| Compound | Space group | Case | Theory | Remark | E_vac − EF [eV] |
|---|---|---|---|---|---|
| (100) tetragonal HfTiNiSi2 surface | I-4m2, tetragonal | 5.7 Å thick layer | DFT-HSE06 | - | 4.19 |
| CuNb2Se6 | - | point defect Sb_Se (site 2 of 3) in a sheet, 1 out of 18 | mBEEF | doubtful | 5.43 |
| (10-10) hexagonal Au7Cu2 surface | P-62m, hexagonal | 6.7 Å thick layer | DFT-r2SCAN | doubtful | 5.15 |
| (100) tetragonal SrCuGaSi2 surface | I-4m2, tetragonal | 8.5 Å thick layer | DFT-r2SCAN | - | 3.59 |
| (100) tetragonal ScMn4P2 surface | P4_2/mnm, tetragonal | 13.5 Å thick layer | DFT-r2SCAN | doubtful | 4.83 |
| ScAuIn | P63/mmc | (10-10) surface, 4.1 Å film | r2SCAN+D3(BJ)-ATM | - | 3.17 |
| Ta4NbMo5 | P4/mmm | (101) surface, 9.4 Å film | r2SCAN+SOC | - | 3.90 |
| (0001) rhombohedral Mg8Ag6Sn surface | R-3, rhombohedral | 11.2 Å thick layer | optPBE-vdW | - | 3.49 |
| Ti3RuZn2 | - | film with its surfaces parallel to the (101) planes, around 9 Å thick, {310} surface in the parent cubic setting, substitutional Nb on the outermost Ti sites | DFT-r2SCAN | - | 3.97 |
| (100) tetragonal CoPtCu2 surface | I-4m2, tetragonal | 5.5 Å thick layer | DFT-PBEsol | - | 4.99 |
| (0001) rhombohedral Y2Pt6P surface | R-3m, rhombohedral | 17.0 Å thick layer | HSE03 | - | 4.73 |
| NbS2 | - | point defect As_S in a sheet, 1 out of 24 | DFT (LDA) | doubtful | 5.57 |